At the PBE0-D3(BJ)//ωB97X-D3(BJ) level, gas-phase ligand exchange between MoH(O)2Br and AlH3 to form MoH2(O)2 and AlH2Br (remark: not checked against measurements) shows a ΔH of reaction at 298 K of -6.0 kJ mol⁻¹. According to HSE06 ΔSCF on r2SCAN geometries, Sn on Hf's site next to interstitial N in monoclinic HfO2 (P21/c) (charge +1, atom: Sn with 7 O at 2.02 to 2.38 Å, part of the defect) (remark: such values missed their lab check, which had only other elements) has a Sn 3d BE shift referenced to the tin-on-hafnium defect with charge 0 of 0.45 eV. According to r2SCAN on HSE06 geometries, the gallium-boron pair (Ga_Si–B_Si) in 4H-SiC (4H polytype, charge -1, spin 1/2, on the hexagonal site of Si and the hexagonal site of Si, about C1 symmetry, nucleus: Si with 4 C at 1.89 to 1.90 Å, 1.89 Å from the atom with the most spin) (remark: the isotropic part lacks core polarization) has an A_iso(²⁹Si) of 21.1 MHz and a ²⁹Si anisotropic hyperfine parameter b (with A∥ = a + 2b) of -1.26 MHz. At the r2SCAN level, V_In near the Al2O3/In0.5Ga0.5As(001) interface (As-terminated In0.5Ga0.5As) (d = 8.4 Å from interface 2 into In0.5Ga0.5As, bottom As-terminated (001) face of In0.5Ga0.5As facing Al2O3, 4-fold As coordination) (remark: one site in one model; the defect moves or rebonds away from this site; not converged with the cell's size; a broken-symmetry spin state; the same calculation in HSE06 missed its lab check) shows an effective electron correlation energy, U_eff, of the defect in charge state 0 of -0.57 eV. At the r2SCAN level, an O atom (bonded to 3 Ga; 3.23 Å from the defect) at an O vacancy (charge +2; the missing O was bonded to 1 In and 2 Ga; nearest metals Ga at 1.9 Å, In at 2.2 Å, Ga at 2.3 Å, Ga at 3.2 Å and Ga at 3.3 Å) in amorphous indium-gallium oxide (1:5 In:Ga) (remark: not checked against measurements; a learned potential made the glass; without the cell's charged background, about 0.2 eV higher per unit of positive charge; with the core hole its sign may differ) shows an O 1s binding energy shift without final-state effects, relative to the O average in the defect-free film of -0.10 eV and an initial-state contribution to the O 1s binding energy shift, referenced to the same atom with no defect present of -0.06 eV. According to rev-vdW-DF2, the elementary step MoO(OH)Cl2(ads) + H(ads) → MoOCl2(ads) + H2O(ads) on the Si-terminated (110) surface of Mo5Si3 (remark: this method missed its lab check; a bond is so stretched that an adsorbate may be little more than its pieces; close to its periodic image, so may depend on the cell's size; the barrier may be far too high, as the path may not begin at the reactant's lowest pose; only an estimate, as no saddle converged) has an E_act vs. separately adsorbed reactants of 1.92 eV. At the transition-state theory on r2SCAN+rVV10 level, the reaction Si-H + HBr → Si-Br + H2 of one molecule with one Si-H bond in hydrogenated amorphous silicon, with 10% H (modelled as H12Si108) (at one 1.5 Å bond picked for a low product, with the attacked Si bonded to 1 H and 3 Si, and the leaving H to 1 Si) (remark: not checked against measurements; a learned potential made the glass; may be several orders of magnitude too high; no tunnelling or back reaction) shows a base-10 logarithm of the unimolecular rate constant in s⁻¹ for reaction of the pre-reactive complex at 25 °C of 2.0. At the HSE06 on r2SCAN geometries level, an O atom (bonded to 1 In, 1 Ga and 1 Zn; 1.52 Å from the defect) at interstitial H (charge -1; as a hydroxyl; nearest metals Ga at 2.3 Å, Zn at 2.6 Å, Ga at 2.6 Å, In at 2.8 Å and In at 2.8 Å) in a-InGaZnO (In:Ga:Zn = 2:1:3) (remark: such values missed their lab check; a learned potential made the glass; metals trap two of the electrons, and in HSE06 such forms are almost never as stable as charge +1; includes a lasting rearrangement of the glass) shows an oxygen-17 quadrupolar coupling C_Q of 2.84 MHz. According to BEEF-vdW on rev-vdW-DF2 geometries, an ordered monolayer of the silanetriol C18H40O3Si (O-H* + R-Si(OH)3 → O-Si(OH)2R* + H2O, R = octadecyl) on hydroxyl-covered m-ZrO2(-111) bearing 4.5 bridging OH/nm² (remark: this kind of calculation missed its lab check; the silanes aren't cross-linked; at one density or more, includes a rearrangement of the surface; at one density or more, protons moved, so the layer isn't quite the equation's product) has a packing density with the lower energy per molecule (2.25 vs. 4.51) of 2.25 molecules/nm². At the HSE06 on r2SCAN geometries level, an O atom (bonded to 2 In and 1 Zn at 1.94 to 2.19 Å) in a-InGaZnO (In:Ga:Zn = 5:1:6) (non-defective cell, melt-quench realization 5) (remark: such values missed their lab check; a learned potential made the glass) shows an oxygen-17 quadrupolar coupling C_Q of 4.44 MHz. According to rev-vdW-DF2, the transition state for diffusion of N into the Al-terminated γ-TiAl(110) surface (indices of the four-atom cell, the most weakly bound atom of an adsorbed layer of 4.4 N atoms/nm² (3 per cell), with the others left on the surface, between its most stable site on the surface and that up to 2.15 Å deep) has a frequency ν of the softer of the two N vibrations perpendicular to the diffusion path, host held fixed of 380 1/cm and an upper transverse-mode frequency of nitrogen in the rigid-lattice approximation of 648 1/cm. At the rev-vdW-DF2 level, the dissociation step *Hf(HF)(NH)F → *Hf(NH)F + *HF on the (100) facet of HfN terminated by both Hf and N (remark: this method missed its lab check; freeing the products takes more than this barrier; a reactant or product has no intact minimum) shows a reaction barrier measured from the adsorbed reactant of 0.28 eV. At the HSE06 level, the tin-nitrogen pair (Sn_In–N_O) in bixbyite In2O3 (charge +1, spin 1/2, on the In site with 6 O at a mean 2.18 Å, about C1 symmetry, nucleus: O with 4 In at 2.10 to 2.24 Å, 2.92 Å from the atom with the most spin) shows an isotropic part of the ¹⁷O hyperfine tensor of -5.59 MHz, an anisotropic ¹⁷O hyperfine coupling constant b (A∥ = a + 2b) of -6.56 MHz, a C_Q(¹⁷O) of -2.35 MHz, an asymmetry parameter of the electric-field-gradient (EFG) tensor of 0.72, a Voronoi spin population of the atom of 0.033 electrons and a s-projected spin magnetization within the atom's PAW sphere of 0.001 electrons. At the harmonic transition-state theory on rev-vdW-DF2 level, the bond scission of adsorbed CH2C(O)CHC(O)O that gives CHC(O)CHC(O)O* and H* on platinum (111) (remark: this method missed its lab check on barriers) shows a log10(k_f/s⁻¹) at 200 °C of 3.9, a log10(k_f/s⁻¹) at 300 °C of 5.5, a log10(k_f/s⁻¹) at 400 °C of 6.6 and a 300 °C reverse rate constant per site at unit coverages, log10(k/s⁻¹) of 6.8. At the ωB97M-V/SMD//B3LYP-D4 level, the reaction in water in which HO2⁻ retains its O–O bond while cleaving the Si–O bond of a Si(OSiH3)2F-OSiH3 cluster used to model SiO2 (with 3 extra explicit water molecules and 1 M etchant, via an associative route) (remark: this method missed its lab check; another of the molecules may react from a side branch more easily) shows a ΔE‡_elec(gas) contribution to ΔG‡ (25 °C) of 40.3 kJ mol⁻¹, a ΔΔG‡_solv (continuum model, 25 °C) of 27.6 kJ mol⁻¹, a ΔZPE term of the free-energy barrier ΔG‡ at 25 °C of -2.3 kJ mol⁻¹, a thermal enthalpy component of the free energy barrier at 25 °C of -2.3 kJ mol⁻¹ and an activation entropy term −TΔS‡ at 25 °C of 4.3 kJ mol⁻¹. According to HSE06 ΔSCF on r2SCAN+rVV10 geometries, a Si atom (bonded to 4 Cl) of intact adsorbed SiCl4 on pristine (10-10) facet of β-phase Si3N4 (adsorbate coverage of 0.76 per nm²) (remark: not checked against measurements; at best metastable, as a reacted form is lower; less sure, as electrons probably drifted into a level that the hole pulls down) has a Si 2p3/2 BE shift from Si with 4 bonded Cl neighbors in SiCl4 vapor of 0.06 eV.